When Sr₃AsClBr₂ in P4/mmm, #123 is calculated with HSE06, the theoretical band-gap energy is 2.32 eV. When β-O (+1% biaxial strain in the (0001) plane) is calculated with HSEsol, the me* is 2.69 m_e.